Calculated properties

Au4La3Zn7 [C2/m, #12] | r2SCAN | interband ε2 (3 eV): 9.0 | interband ε2 (5 eV): 7.6
CN2O3Y6 [C2/m, #12] | r2SCAN | field gradient Vzz (C): 0.26 ×10²¹ V/m² | field gradient's asymmetry (C): 0.01 | field gradient Vzz (N): 0.76 ×10²¹ V/m² | field gradient's asymmetry (N): 0.01 | quadrupole coupling size (N): 0.374 MHz | highest NQR line (N): 0.281 MHz
Sc2Si2Zn [P4/mbm, #127] | r2SCAN | interband ε2 (3 eV): 16 | interband ε2 (5 eV): 11
Heusler Rh2MnGe [Fm-3m] | r2SCAN | magnetisation: 1.06 T | spin polarisation at Fermi level: 83 %; vs measured: saturation moment per atom 1.07 μB (L2_1)
Cs4PbO3 [P21] | r2SCAN+rVV10 | computed least direct gap with spin-orbit coupling: 2.32 eV
C22H34MnN6O12 [P-1, #2] | r2SCAN+rVV10 | other spins edge below the valence band top: 1.72 eV | other spins edge above the conduction band bottom: 0.02 eV
GaMnS7Sm3 [P6_3, #173] | r2SCAN (remark: 4f levels left out; 4f moments left out) | gap slope with pressure: -16.9 meV/GPa | computed gap slope with log volume: 1.06 eV | computed least direct gap slope with log volume: 1.07 eV | log moment slope with log volume: 0.16 | hydrostatic bulk modulus: 62.8 GPa
C5H8BrIN2OS [P-1, #2] | r2SCAN+rVV10 | nearest neighbours (H–N): 1.02 Å | nearest neighbours (C–H): 1.09 Å | nearest neighbours (C–O): 1.22 Å | nearest neighbours (C–N): 1.32 Å | nearest neighbours (C–S): 1.69 Å | nearest neighbours (S–I): 2.58 Å
NaZnGaF6 [P-31c] | r2SCAN shifted to the HSE06 gap | refractive index at long wavelengths: 1.41 | electronic permittivity: 1.99 | refractive index at 589 nm: 1.42 | birefringence at long wavelengths: 0.021 | birefringence at 589 nm: 0.022 | Abbe number: 100
ordered MgTe0.25Se0.75 [R3m, #160] | r2SCAN+rVV10 | bulk modulus: 47 GPa
FeMnTa2 [Fm-3m, #225] | r2SCAN | net magnetic moment: 0.00 μB/atom
Cd3P3Y [P6_3/mmc, #194] | r2SCAN | formation energy: -0.62 eV/atom
CaGaPd4Sn2 [R-3m, #166], Sn-119 Moessbauer spectrometry | r2SCAN | isomer shift against CaSnO3 or SnO2 (Sn): 1.75 mm/s | quadrupole splitting (Sn): -0.96 mm/s | field gradient Vzz (Sn): 11.5 ×10²¹ V/m² | field gradient's asymmetry (Sn): 0.00
O [P4_2/mnm, #136] | r2SCAN+rVV10 | computed band gap: 2.61 eV
OZnZr6 [P-1, #2] | r2SCAN | elastic constant (C24): 26.7 GPa | elastic constant (C25): -1.6 GPa | elastic constant (C26): -2.7 GPa | elastic constant (C34): 4.4 GPa | elastic constant (C35): -11.4 GPa | elastic constant (C36): 7.3 GPa
AlCsH2 [Cmcm, #63] | r2SCAN | hole mass (along c): 0.12 m_e | hole mass (along a): 3.3 m_e | hole mass (along b): 6.9 m_e